DFT-r2SCAN gives OsGa2 in No. 70 an energy of formation of -0.20 eV/atom.